With r²SCAN with half a core hole, we obtain for an O atom (neighbours Ga at 1.81 Å (which has 4 O), Ga at 1.89 Å (4 O), In at 2.15 Å (6 O)) in amorphous InGaZnO4 quenched at 3 K/ps (defect-free, quenched sample 5, 1 eV broadening, energy scale calibrated to ZnO's measured peak) (remark: not checked against measurements; a learned potential made the glass) an O K-edge XANES peak height (absolute cross section, peak 1 of 3) of 1.00 Mb, an O K-edge XAS intensity at the top of peak 2 of 3 (as a cross section) of 1.17 Mb and an oxygen K-edge X-ray absorption cross section at peak 3 of 3 of 0.76 Mb. Calculations on an O atom (neighbours Ga at 1.88 Å (which has 5 O), Ga at 2.04 Å (5 O), In at 2.15 Å (6 O); 2.49 Å from the defect) at an O vacancy (charge 0; the missing O was bonded to 1 In and 2 Ga; nearest metals Ga at 2.0 Å, In at 2.1 Å, Ga at 2.3 Å, In at 2.4 Å and In at 3.2 Å) in non-crystalline In-Ga oxide of metal composition In:Ga = 2:1 (1 eV broadening, energy scale calibrated to ZnO's measured peak) with r²SCAN with half a core hole (remark: not checked against measurements; a learned potential made the glass) yield an O K-edge XANES peak height (absolute cross section, peak 1 of 2) of 1.14 Mb and an O K-edge XAS intensity at the top of peak 2 of 2 (as a cross section) of 1.05 Mb. With r²SCAN with a full core hole, we obtain for an O atom (neighbours Ga at 1.81 Å (which has 4 O), Zn at 1.90 Å (4 O), Zn at 1.98 Å (4 O)) in non-crystalline Ga-Zn oxide of metal composition Ga:Zn = 1:1 (defect-free, quenched sample 5, 1 eV broadening, energy scale calibrated to ZnO's measured peak) (remark: not checked against measurements; a learned potential made the glass) an O K-edge XANES peak height (absolute cross section, peak 1 of 2) of 1.02 Mb and an O K-edge XAS intensity at the top of peak 2 of 2 (as a cross section) of 1.09 Mb. Calculations on an O atom (neighbours Ga at 1.94 Å (which has 5 O), Zn at 1.94 Å (4 O), In at 2.03 Å (5 O)) in amorphous In-Ga-Zn oxide (In:Ga:Zn = 3:2:1) (defect-free, quenched sample 3, 1 eV broadening, energy scale calibrated to ZnO's measured peak) with r²SCAN with a full core hole (remark: not checked against measurements; a learned potential made the glass) yield an O K-edge XANES peak height (absolute cross section, peak 1 of 3) of 1.18 Mb, an O K-edge XAS intensity at the top of peak 2 of 3 (as a cross section) of 0.68 Mb and an oxygen K-edge X-ray absorption cross section at peak 3 of 3 of 0.63 Mb. Calculations on an O atom (neighbours Ga at 1.77 Å (which has 4 O), Ga at 1.80 Å (4 O); 2.2 Å from the defect) at an O vacancy (charge +2; the missing O was bonded to 1 In and 2 Ga; nearest metals Ga at 2.0 Å, In at 2.4 Å, Ga at 2.5 Å, Ga at 3.4 Å and Ga at 3.7 Å) in non-crystalline In-Ga oxide of metal composition In:Ga = 1:5 (1 eV broadening, energy scale calibrated to ZnO's measured peak) with r²SCAN with a full core hole (remark: not checked against measurements; a learned potential made the glass; the structure isn't a minimum in HSE06; includes a lasting rearrangement of the glass) yield an O K-edge XANES peak height (absolute cross section, peak 1 of 4) of 0.98 Mb, an O K-edge XAS intensity at the top of peak 2 of 4 (as a cross section) of 0.78 Mb, an oxygen K-edge X-ray absorption cross section at peak 3 of 4 of 0.56 Mb and a cross section at the 4th of 4 maxima in the O K-edge XANES of 0.45 Mb. With r²SCAN with half a core hole, we obtain for an O atom (neighbours Zn at 2.02 Å (which has 4 O), Zn at 2.03 Å (4 O), Zn at 2.11 Å (4 O), In at 2.23 Å (5 O)) in non-crystalline In-Zn oxide of metal composition In:Zn = 1:5 (defect-free, quenched sample 3, 1 eV broadening, energy scale calibrated to ZnO's measured peak) (remark: not checked against measurements; a learned potential made the glass) an O K-edge XANES peak height (absolute cross section, peak 1 of 3) of 1.05 Mb, an O K-edge XAS intensity at the top of peak 2 of 3 (as a cross section) of 0.93 Mb and an oxygen K-edge X-ray absorption cross section at peak 3 of 3 of 0.46 Mb. With LAK with a full core hole on r²SCAN geometries, we obtain for an O atom (neighbours Ga at 1.90 Å (which has 4 O), Zn at 2.02 Å (4 O), In at 2.10 Å (5 O), Zn at 2.41 Å (5 O); 2.47 Å from the defect) at an O vacancy (charge 0; the missing O was bonded to 1 In, 1 Ga and 2 Zn; nearest metals Zn at 1.6 Å, Zn at 1.7 Å, In at 2.2 Å, Ga at 2.4 Å and Zn at 2.8 Å) in amorphous In-Ga-Zn oxide (In:Ga:Zn = 1:3:6) (1 eV broadening, energy scale calibrated to ZnO's measured peak) (remark: not checked against measurements; a learned potential made the glass) an O K-edge XANES peak height (absolute cross section, peak 1 of 2) of 0.87 Mb and an O K-edge XAS intensity at the top of peak 2 of 2 (as a cross section) of 0.70 Mb. With r²SCAN with a full core hole, we obtain for an O atom (neighbours Ga at 2.04 Å (which has 5 O), In at 2.14 Å (5 O), Zn at 2.18 Å (4 O), In at 2.29 Å (6 O); 2.96 Å from the defect) at an O vacancy (charge +2; the missing O was bonded to 4 In; nearest metals In at 2.2 Å, In at 2.6 Å, In at 2.7 Å, In at 3.1 Å and In at 3.6 Å) in amorphous 3:1:1 indium-gallium-zinc oxide (1 eV broadening, energy scale calibrated to ZnO's measured peak) (remark: not checked against measurements; a learned potential made the glass) an O K-edge XANES peak height (absolute cross section, peak 1 of 3) of 1.25 Mb, an O K-edge XAS intensity at the top of peak 2 of 3 (as a cross section) of 0.73 Mb and an oxygen K-edge X-ray absorption cross section at peak 3 of 3 of 0.34 Mb. With r²SCAN with half a core hole, we obtain for an O atom (neighbours In at 2.08 Å (which has 5 O), In at 2.08 Å (5 O), In at 2.18 Å (6 O)) in non-crystalline In-Zn oxide of metal composition In:Zn = 2:1 (defect-free, quenched sample 4, 1 eV broadening, energy scale calibrated to ZnO's measured peak) (remark: not checked against measurements; a learned potential made the glass) an O K-edge XANES peak height (absolute cross section, peak 1 of 2) of 0.90 Mb and an O K-edge XAS intensity at the top of peak 2 of 2 (as a cross section) of 1.02 Mb. With LAK with a full core hole on r²SCAN geometries, we obtain for an O atom (neighbours Ga at 1.91 Å (which has 5 O), Zn at 1.95 Å (4 O), Zn at 1.98 Å (4 O), In at 2.20 Å (6 O)) in amorphous 2:3:1 indium-gallium-zinc oxide (defect-free, quenched sample 3, 1 eV broadening, energy scale calibrated to ZnO's measured peak) (remark: not checked against measurements; a learned potential made the glass) a σ_peak of the O K-edge absorption (single peak) of 1.20 Mb. Calculations on an O atom (neighbours Zn at 1.95 Å (which has 4 O), Zn at 2.02 Å (4 O), In at 2.14 Å (5 O), In at 2.35 Å (5 O)) in amorphous 2:1:3 indium-gallium-zinc oxide (defect-free, quenched sample 2, 1 eV broadening, energy scale calibrated to ZnO's measured peak) with r²SCAN with a full core hole (remark: not checked against measurements; a learned potential made the glass) yield an O K-edge XANES peak height (absolute cross section, peak 1 of 2) of 1.17 Mb and an O K-edge XAS intensity at the top of peak 2 of 2 (as a cross section) of 0.53 Mb. Calculations on an O atom (neighbours In at 2.07 Å (which has 6 O), In at 2.13 Å (6 O), In at 2.15 Å (6 O)) in amorphous 3:1:2 indium-gallium-zinc oxide (defect-free, quenched sample 5, 1 eV broadening, energy scale calibrated to ZnO's measured peak) with r²SCAN with half a core hole (remark: not checked against measurements; a learned potential made the glass) yield an O K-edge XANES peak height (absolute cross section, peak 1 of 4) of 1.02 Mb, an O K-edge XAS intensity at the top of peak 2 of 4 (as a cross section) of 0.89 Mb, an oxygen K-edge X-ray absorption cross section at peak 3 of 4 of 0.91 Mb and a cross section at the 4th of 4 maxima in the O K-edge XANES of 0.95 Mb. Calculations on an O atom (neighbours Ga at 1.86 Å (which has 4 O), Zn at 1.97 Å (4 O), Zn at 2.10 Å (4 O), In at 2.39 Å (6 O)) in amorphous 1:1:2 indium-gallium-zinc oxide (defect-free, quenched sample 7, 1 eV broadening, energy scale calibrated to ZnO's measured peak) with r²SCAN with a full core hole (remark: not checked against measurements; a learned potential made the glass) yield an O K-edge XANES peak height (absolute cross section, peak 1 of 2) of 1.59 Mb and an O K-edge XAS intensity at the top of peak 2 of 2 (as a cross section) of 0.44 Mb. With r²SCAN with half a core hole, we obtain for an O atom (neighbours Zn at 1.81 Å (which has 3 O), Ga at 1.86 Å (4 O), Zn at 1.99 Å (4 O); 2.44 Å from the defect) at an O vacancy (charge +2; the missing O was bonded to 1 Ga and 3 Zn; nearest metals Ga at 2.1 Å, Zn at 2.4 Å, Zn at 2.4 Å, Zn at 2.6 Å and Zn at 3.3 Å) in amorphous Ga-Zn oxide (Ga:Zn = 1:2) (1 eV broadening, energy scale calibrated to ZnO's measured peak) (remark: not checked against measurements; a learned potential made the glass; includes a lasting rearrangement of the glass) an O K-edge XANES peak height (absolute cross section, peak 1 of 3) of 1.04 Mb, an O K-edge XAS intensity at the top of peak 2 of 3 (as a cross section) of 0.54 Mb and an oxygen K-edge X-ray absorption cross section at peak 3 of 3 of 0.39 Mb. With r²SCAN with a full core hole, we obtain for an O atom (neighbours Ga at 1.83 Å (which has 4 O), Ga at 1.85 Å (5 O), Ga at 1.89 Å (5 O)) in Ga2O3 with an amorphous structure (defect-free, quenched sample 7, 1 eV broadening, energy scale calibrated to ZnO's measured peak) (remark: not checked against measurements; a learned potential made the glass) an O K-edge XANES peak height (absolute cross section, peak 1 of 3) of 1.03 Mb, an O K-edge XAS intensity at the top of peak 2 of 3 (as a cross section) of 0.92 Mb and an oxygen K-edge X-ray absorption cross section at peak 3 of 3 of 0.53 Mb. Calculations on an O atom (neighbours Ga at 1.86 Å (which has 4 O), In at 2.06 Å (5 O), In at 2.15 Å (5 O)) in amorphous 1:4:1 indium-gallium-zinc oxide (defect-free, quenched sample 1, 1 eV broadening, energy scale calibrated to ZnO's measured peak) with r²SCAN with a full core hole (remark: not checked against measurements; a learned potential made the glass) yield an O K-edge XANES peak height (absolute cross section, peak 1 of 2) of 1.09 Mb and an O K-edge XAS intensity at the top of peak 2 of 2 (as a cross section) of 0.86 Mb.